K1 O6 Sc1 Ti2 (Amm2) by MACE-MPA-0 (machine-learned potential) (remark: without LO-TO splitting) → ω_max(Γ) 790 cm^-1
Br1 Cl2 K3 (P-3m1) by CHGNet 0.3.0 (machine-learned potential) (remark: without LO-TO splitting) → ω_max(Γ) 108 cm^-1